Relaxed structures from a DFT study of an ordered monolayer of the sulfonic acid C8H18O3S (R-SO3H → RSO3* + ½ H2, R = octyl) on bare Ir(111)

They can include metastable forms, forms that only their symmetry keeps from distorting, and reference structures, such as a clean host or a free molecule. Many lattices were held, and may come from another functional. Learned potentials proposed many of the starting structures, and made any amorphous part.

A slab (8 C, 17 H, 12 Ir, 3 O and 1 S atoms), relaxed in rev-vdW-DF2 with the first 6 atoms held:
41
Lattice="-4.0664 -2.3477 0 0 -4.6954 0 0 0 36" pbc="T T F"
Ir -2.711 -3.13 1
Ir 0 -3.13 1
Ir -1.355 -0.783 1
Ir -1.355 -3.913 3.213
Ir -2.711 -1.565 3.213
Ir 0 -1.565 3.213
Ir -2.706 -4.697 5.446
Ir -4.061 -2.35 5.412
Ir -1.351 -2.351 5.445
Ir -4.062 -5.465 7.62
Ir -2.696 -3.138 7.625
Ir -1.364 -0.792 7.62
O -1.26 -5.401 9.828
O -0.023 -3.249 9.821
O -2.855 -3.042 9.995
S -0.045 -4.667 10.269
C -0.261 -4.544 12.034
H -1.255 -4.077 12.128
H -3.111 -5.131 12.162
H -0.319 -0.882 12.412
C -3.263 -6.06 12.737
H -2.299 -1.903 12.725
H -0.61 -2.885 14.143
C -3.696 -5.75 14.172
H -2.537 -3.943 14.451
H -3.876 -6.696 14.716
H -1.742 -5.41 15.038
C -2.722 -4.898 14.979
H -0.159 -1.76 16.313
C -3.244 -4.616 16.388
H -2.107 -2.812 16.767
H -3.448 -5.577 16.896
C -2.318 -3.778 17.264
H -1.34 -4.289 17.358
H -3.867 -2.996 18.543
C -2.902 -3.524 18.654
H -3.144 -4.494 19.125
H -1.738 -1.745 19.136
C -1.991 -2.722 19.578
H -1.044 -3.254 19.768
H -2.471 -2.537 20.553

A slab (8 C, 17 H, 12 Ir, 3 O and 1 S atoms), relaxed in rev-vdW-DF2 with the first 6 atoms held:
41
Lattice="-4.0664 -2.3477 0 0 -4.6954 0 0 0 36" pbc="T T F"
Ir -2.711 -3.13 1
Ir 0 -3.13 1
Ir -1.355 -0.783 1
Ir -1.355 -3.913 3.213
Ir -2.711 -1.565 3.213
Ir 0 -1.565 3.213
Ir -2.711 -4.699 5.436
Ir -4.061 -2.351 5.432
Ir -1.352 -2.346 5.436
Ir -4.06 -5.474 7.618
Ir -2.715 -3.128 7.623
Ir -1.356 -0.79 7.618
O -1.327 -5.364 9.822
O -0.084 -3.215 9.82
O -2.554 -3.22 10.011
S -1.297 -3.947 10.271
C -1.067 -4.088 12.034
H -0.17 -4.723 12.114
H -0.132 -2.163 12.177
H -1.934 -4.651 12.415
C -0.868 -2.758 12.745
H -1.813 -2.185 12.733
H -3.524 -5.931 14.157
C -0.392 -2.987 14.181
H -3.473 -3.428 14.464
H -1.13 -3.613 14.719
C -0.142 -1.719 14.99
H -1.075 -1.127 15.049
H -2.769 -4.969 16.327
C -3.704 -4.378 16.399
H -2.716 -2.488 16.776
H -0.367 -2.69 16.907
C -3.448 -3.153 17.273
H -0.314 -0.215 17.361
H -1.999 -4.093 18.566
C -2.943 -3.525 18.668
H -3.662 -4.22 19.138
H -1.995 -1.62 19.151
C -2.716 -2.329 19.589
H -3.656 -6.474 19.765
H -2.326 -2.645 20.57

A slab (8 C, 17 H, 12 Ir, 3 O and 1 S atoms), relaxed in rev-vdW-DF2 with the first 6 atoms held:
41
Lattice="-4.0664 -2.3477 0 0 -4.6954 0 0 0 36" pbc="T T F"
Ir -2.711 -3.13 1
Ir 0 -3.13 1
Ir -1.355 -0.783 1
Ir -1.355 -3.913 3.213
Ir -2.711 -1.565 3.213
Ir 0 -1.565 3.213
Ir -2.707 -4.699 5.446
Ir -4.062 -2.348 5.446
Ir -1.352 -2.35 5.41
Ir -4.052 -5.487 7.621
Ir -1.352 -5.465 7.618
Ir -2.72 -3.139 7.624
O -1.345 -0.901 9.813
O -2.584 -3.046 9.919
O -0.11 -3.049 9.877
S -1.34 -2.32 10.264
H -3.231 -4.586 12.127
C -1.308 -2.171 12.06
H -1.47 -1.098 12.233
H -2.185 -2.72 12.434
H -4.007 -6.078 12.667
C -0.013 -2.63 12.714
C -4.02 -4.479 14.16
H -0.021 -1.026 14.155
H -1.871 -4.552 14.394
H -0.849 -2.477 14.712
C -2.774 -4.885 14.939
H -2.709 -5.989 14.989
H -2.817 -3.199 16.289
C -2.764 -4.304 16.353
H -0.627 -4.392 16.67
H -3.686 -4.615 16.879
C -1.554 -4.696 17.193
H -1.507 -1.104 17.272
H -1.603 -2.981 18.501
C -1.577 -4.082 18.592
H -3.505 -6.565 18.985
H -2.517 -4.362 19.097
C -0.393 -4.492 19.461
H -0.381 -0.887 19.621
H -0.428 -4.011 20.451

A slab (16 C, 34 H, 28 Ir, 6 O and 2 S atoms), relaxed in rev-vdW-DF2 with the first 14 atoms held:
86
Lattice="-9.4882 -2.3477 0 0 -4.6954 0 0 0 36" pbc="T T F"
Ir -6.777 -5.478 1
Ir -4.066 -5.478 1
Ir -8.133 -3.13 1
Ir -5.422 -3.13 1
Ir -2.711 -3.13 1
Ir 0 -3.13 1
Ir -1.355 -0.783 1
Ir -8.133 -6.261 3.213
Ir -6.777 -3.913 3.213
Ir -4.066 -3.913 3.213
Ir -1.355 -3.913 3.213
Ir -5.422 -1.565 3.213
Ir -2.711 -1.565 3.213
Ir 0 -1.565 3.213
Ir -8.142 -4.691 5.422
Ir -5.412 -4.691 5.424
Ir -0.003 -4.695 5.419
Ir -6.775 -2.354 5.423
Ir -4.063 -2.347 5.423
Ir -2.709 -4.693 5.457
Ir -1.359 -2.345 5.455
Ir -9.473 -5.465 7.615
Ir -6.774 -5.477 7.567
Ir -4.083 -5.468 7.634
Ir -8.101 -3.141 7.62
Ir -5.449 -3.139 7.631
Ir -2.706 -3.135 7.639
Ir -1.367 -0.786 7.632
O -9.434 -5.597 9.805
O -4.129 -5.617 9.888
O -5.36 -3.067 9.904
O -2.871 -3.056 9.921
O -8.188 -3.045 9.877
O -1.188 -0.699 9.9
S -9.432 -7.019 10.25
S -4.121 -2.351 10.298
H -8.036 -5.204 11.834
C -9.39 -6.88 12.018
C -4.166 -2.316 12.089
H -2.85 -5.315 12.175
H -0.842 -4.018 12.276
H -7.265 -2.019 12.336
H -5.118 -1.81 12.322
H -4.24 -3.369 12.408
H -9.423 -3.21 12.42
C -8.165 -6.092 12.48
H -2.054 -2.154 12.52
C -2.979 -1.58 12.706
H -7.047 -3.915 13.765
C -8.31 -5.664 13.939
H -9.26 -5.107 14.06
C -3.175 -1.335 14.208
H -1.908 -4.284 14.293
H -4.121 -5.475 14.36
H -6.212 -5.357 14.353
C -7.16 -4.792 14.433
H -8.404 -6.554 14.591
H -3.302 -2.3 14.739
H -1.083 -1.089 14.727
C -2.036 -0.539 14.847
H -6.128 -2.547 15.729
C -7.355 -4.326 15.874
H -8.32 -3.786 15.951
C -2.253 -4.913 16.327
H -5.272 -3.973 16.322
H -1 -3.15 16.331
H -3.209 -4.368 16.443
C -6.234 -3.429 16.391
H -7.456 -5.207 16.535
H -0.17 -4.621 16.844
C -1.128 -4.072 16.932
H -2.369 -1.157 16.902
H -5.187 -5.884 17.678
C -6.45 -2.961 17.83
H -7.415 -2.425 17.89
C -5.326 -2.061 18.338
C -1.359 -3.689 18.394
H -4.371 -2.608 18.365
H -0.083 -1.92 18.377
H -6.553 -3.841 18.49
H -2.313 -3.139 18.475
H -8.764 -5.732 18.974
H -1.485 -4.605 18.999
C -0.231 -2.836 18.973
H -5.525 -1.688 19.354
H -0.441 -2.533 20.01

A slab (16 C, 34 H, 28 Ir, 6 O and 2 S atoms), relaxed in rev-vdW-DF2 with the first 14 atoms held:
86
Lattice="-9.4882 -2.3477 0 0 -4.6954 0 0 0 36" pbc="T T F"
Ir -6.777 -5.478 1
Ir -4.066 -5.478 1
Ir -8.133 -3.13 1
Ir -5.422 -3.13 1
Ir -2.711 -3.13 1
Ir 0 -3.13 1
Ir -1.355 -0.783 1
Ir -8.133 -6.261 3.213
Ir -6.777 -3.913 3.213
Ir -4.066 -3.913 3.213
Ir -1.355 -3.913 3.213
Ir -5.422 -1.565 3.213
Ir -2.711 -1.565 3.213
Ir 0 -1.565 3.213
Ir -8.132 -4.691 5.429
Ir -5.428 -4.691 5.426
Ir -2.707 -4.696 5.424
Ir -9.487 -2.355 5.445
Ir -4.067 -2.354 5.432
Ir -6.78 -2.344 5.427
Ir -1.365 -2.342 5.449
Ir -9.473 -5.472 7.585
Ir -6.778 -5.475 7.63
Ir -4.075 -5.484 7.57
Ir -5.404 -3.14 7.614
Ir -2.706 -3.13 7.64
Ir -8.153 -3.139 7.656
Ir -1.351 -0.774 7.667
O -5.483 -3.155 9.726
O -2.751 -3.207 9.763
O -7.972 -3.159 9.892
O -1.402 -0.604 9.85
O -6.719 -5.746 10.14
S -6.697 -2.512 10.332
S -2.141 -4.259 10.642
H -0.1 -3.106 10.89
O -3.089 -4.834 11.576
C -0.921 -3.35 11.588
H -1.438 -2.411 11.854
H -4.444 -2.166 11.924
H -6.309 -4.029 11.989
C -6.464 -2.939 12.044
H -9.473 -2.717 12.507
H -7.411 -2.735 12.562
C -5.265 -2.217 12.657
C -0.466 -4.12 12.822
H -5.54 -5.87 12.89
H -8.127 -5.325 13.079
H -1.352 -4.403 13.418
H -4.39 -3.925 13.63
C -8.999 -5.64 13.685
C -4.777 -2.931 13.92
H -2.876 -1.893 13.937
H -0.02 -2.359 13.993
H -5.623 -3.103 14.614
H -8.046 -2.647 14.635
C -3.682 -2.152 14.652
C -8.519 -6.385 14.931
H -4.093 -1.187 15.006
H -6.676 -5.273 15.131
H -9.394 -6.664 15.549
H -2.596 -3.836 15.466
C -7.529 -5.577 15.771
C -3.099 -2.922 15.837
H -1.298 -1.732 16.041
H -8.012 -4.638 16.103
H -3.926 -3.276 16.485
H -6.521 -2.581 16.649
C -2.119 -2.111 16.685
C -6.993 -6.334 16.987
H -5.169 -5.188 17.128
H -2.633 -1.213 17.081
H -0.997 -3.794 17.449
H -7.836 -6.631 17.641
C -5.979 -5.529 17.801
C -1.521 -2.906 17.848
H -9.218 -4.032 18.102
H -6.465 -4.612 18.183
H -2.342 -3.298 18.478
H -4.843 -2.514 18.604
C -0.56 -2.086 18.708
C -5.379 -1.621 18.965
H -1.075 -1.228 19.172
H -4.666 -5.707 19.542
H -0.121 -2.69 19.517
H -6.164 -1.964 19.66

A slab (16 C, 34 H, 28 Ir, 6 O and 2 S atoms), relaxed in rev-vdW-DF2 with the first 14 atoms held:
86
Lattice="-9.4882 -2.3477 0 0 -4.6954 0 0 0 36" pbc="T T F"
Ir -6.777 -5.478 1
Ir -4.066 -5.478 1
Ir -8.133 -3.13 1
Ir -5.422 -3.13 1
Ir -2.711 -3.13 1
Ir 0 -3.13 1
Ir -1.355 -0.783 1
Ir -8.133 -6.261 3.213
Ir -6.777 -3.913 3.213
Ir -4.066 -3.913 3.213
Ir -1.355 -3.913 3.213
Ir -5.422 -1.565 3.213
Ir -2.711 -1.565 3.213
Ir 0 -1.565 3.213
Ir -8.124 -4.699 5.412
Ir -4.067 -2.35 5.448
Ir -6.772 -2.347 5.429
Ir -1.36 -2.349 5.425
Ir -0.007 -0.006 5.411
Ir -5.426 -4.688 5.455
Ir -2.702 -4.689 5.457
Ir -9.469 -5.488 7.571
Ir -6.798 -5.47 7.645
Ir -4.065 -5.461 7.587
Ir -8.159 -3.137 7.584
Ir -5.426 -3.123 7.667
Ir -2.709 -3.123 7.657
Ir -1.338 -0.788 7.661
O -6.819 -5.53 9.758
O -2.702 -2.986 9.782
O -5.475 -2.924 9.834
O -1.136 -1.045 9.8
S -6.55 -2.118 10.512
S -1.962 -1.989 10.635
O -7.755 -2.867 10.815
H -0.121 -3.433 10.885
H -5.004 -5.516 11.642
C -0.865 -3.026 11.591
O -2.826 -1.272 11.55
H -1.532 -3.855 11.889
C -5.811 -1.478 12.001
H -6.608 -5.556 12.45
H -4.551 -3.174 12.416
H -8.919 -4.017 12.462
C -0.242 -2.335 12.799
C -5.269 -2.534 12.957
H -8.541 -6.436 13.285
H -6.087 -3.181 13.323
H -1.001 -1.705 13.297
H -3.843 -1.113 13.712
C -9.198 -5.712 13.803
C -4.561 -1.841 14.126
H -0.556 -3.959 14.201
H -7.597 -4.467 14.544
H -3.138 -3.439 14.45
H -5.295 -5.954 14.714
C -8.44 -5.058 14.956
C -3.81 -2.795 15.053
H -9.098 -4.323 15.46
H -7.28 -2.116 15.473
H -4.521 -3.482 15.554
H -2.233 -1.419 15.582
C -7.895 -6.047 15.987
C -2.99 -2.041 16.101
H -8.735 -6.6 16.451
H -6.263 -4.768 16.593
H -1.66 -3.681 16.593
H -3.647 -1.328 16.635
C -7.06 -5.37 17.074
C -2.294 -2.941 17.121
H -5.79 -2.369 17.506
H -7.689 -4.646 17.625
H -0.664 -1.599 17.578
H -3.056 -3.532 17.667
C -1.444 -2.163 18.126
C -6.418 -1.648 18.062
H -7.206 -2.249 18.552
H -2.075 -1.402 18.621
H -4.766 -5.047 18.657
H -0.152 -3.822 18.716
C -5.574 -5.636 19.123
C -0.791 -3.054 19.182
H -6.188 -4.941 19.719
H -1.553 -3.577 19.782
H -5.108 -1.658 19.817
H -0.163 -2.47 19.874

A slab (8 C, 17 H, 16 Ir, 3 O and 1 S atoms), relaxed in rev-vdW-DF2 with the first 8 atoms held:
45
Lattice="-5.4218 0 0 0 -4.6954 0 0 0 36" pbc="T T F"
Ir -2.711 -3.13 1
Ir 0 -3.13 1
Ir -4.066 -0.783 1
Ir -1.355 -0.783 1
Ir -4.066 -3.913 3.213
Ir -1.355 -3.913 3.213
Ir -2.711 -1.565 3.213
Ir 0 -1.565 3.213
Ir -2.703 -4.691 5.431
Ir -0.006 -4.688 5.432
Ir -4.067 -2.353 5.431
Ir -1.355 -2.345 5.43
Ir -5.402 -3.14 7.633
Ir -2.734 -3.14 7.634
Ir -4.063 -0.782 7.574
Ir -1.357 -0.775 7.621
O -1.326 -0.908 9.835
O -0.093 -3.058 9.864
O -2.586 -3.033 9.986
S -1.32 -2.328 10.287
H -4.976 -0.788 11.729
C -1.176 -2.183 12.058
H -2.018 -1.534 12.349
H -4.467 -2.363 12.354
C -5.244 -1.584 12.45
H -1.341 -3.191 12.474
H -3.51 -4.485 13.521
C -5.266 -1.001 13.864
H -0.59 -0.183 13.907
C -3.904 -0.466 14.307
H -3.189 -1.308 14.378
H -0.193 -1.764 14.587
H -2.151 -3.253 15.31
C -3.944 -4.417 15.641
H -4.644 -3.564 15.561
C -2.576 -3.91 16.096
H -1.877 -0.069 16.186
H -4.366 -0.384 16.421
H -0.796 -1.988 17.089
H -3.311 -2.294 17.328
C -2.614 -3.147 17.421
C -1.238 -2.644 17.858
H -0.54 -3.483 18.015
H -3.036 -3.801 18.206
H -1.29 -2.071 18.796

A slab (8 C, 17 H, 16 Ir, 3 O and 1 S atoms), relaxed in rev-vdW-DF2 with the first 8 atoms held:
45
Lattice="2.7109 4.6954 0 -2.7109 4.6954 0 0 0 36" pbc="T T F"
Ir 0 1.565 1
Ir -1.355 3.913 1
Ir 1.355 3.913 1
Ir 0 6.261 1
Ir 0 3.13 3.213
Ir -1.355 5.478 3.213
Ir 1.356 5.478 3.213
Ir 0 7.826 3.213
Ir 0.008 4.697 5.432
Ir 2.705 4.7 5.431
Ir -1.355 7.042 5.426
Ir 1.355 7.034 5.432
Ir -0.015 1.559 7.642
Ir -1.355 3.912 7.582
Ir 1.358 3.924 7.636
Ir 0.01 6.252 7.641
O 1.394 3.795 9.842
O -0.121 6.311 9.895
O 0.11 1.672 9.978
S -1.337 7.069 10.298
H 0.558 8.383 11.777
C -1.245 7.22 12.072
H 0.683 3.26 12.319
H -1.533 6.243 12.491
H 0.824 6.814 12.549
C 0.143 7.684 12.527
H -0.657 4.555 13.678
H 2.197 4.608 13.793
C 0.084 8.375 13.891
C -1.246 4.022 14.45
H -0.46 7.742 14.62
H -0.691 3.085 14.656
H 0.682 5.723 15.499
H -1.843 5.817 15.495
C -1.298 4.877 15.716
C 0.081 5.215 16.28
H 0.623 4.278 16.513
H -1.897 4.358 16.489
H -0.678 2.246 17.324
H -0.507 7.033 17.29
C 0.032 6.096 17.529
C 1.419 6.424 18.079
H -0.57 5.591 18.307
H 1.957 5.506 18.367
H -1.348 2.376 18.968

A slab (8 C, 17 H, 16 Ir, 3 O and 1 S atoms), relaxed in rev-vdW-DF2 with the first 8 atoms held:
45
Lattice="-5.4218 0 0 0 -4.6954 0 0 0 36" pbc="T T F"
Ir -2.711 -3.13 1
Ir 0 -3.13 1
Ir -4.066 -0.783 1
Ir -1.355 -0.783 1
Ir -4.066 -3.913 3.213
Ir -1.355 -3.913 3.213
Ir -2.711 -1.565 3.213
Ir 0 -1.565 3.213
Ir -5.417 -4.691 5.434
Ir -1.344 -2.352 5.423
Ir -2.719 -0.002 5.421
Ir -4.073 -2.338 5.453
Ir -2.685 -3.126 7.585
Ir -1.374 -0.788 7.583
Ir -0.004 -3.132 7.656
Ir -4.057 -0.776 7.657
O -5.324 -3.193 9.777
O -4.041 -0.639 9.798
H -1.253 -1.064 10.464
S -4.81 -4.335 10.63
C -0.868 -0.415 11.275
H -1.579 -4.276 11.407
O -4.007 -3.856 11.73
H -2.529 -2.218 12.389
H -5.391 -2.029 12.418
C -0.641 -1.171 12.582
C -1.988 -1.628 13.149
H -2.619 -0.74 13.341
H -0.133 -0.504 13.302
H -3.773 -3.428 14.194
H -1.249 -3.351 14.244
C -1.865 -2.449 14.433
C -3.232 -2.867 14.978
H -3.837 -1.958 15.17
H -1.317 -1.865 15.199
H -5.062 -0.015 15.917
H -2.553 -4.611 16.073
C -3.176 -3.712 16.251
C -4.565 -4.143 16.728
H -5.19 -3.244 16.89
H -2.666 -3.146 17.056
H -3.933 -1.201 17.863
C -4.539 -0.29 18.002
H -0.131 -0.602 18.302
H -4.101 -4.421 18.842
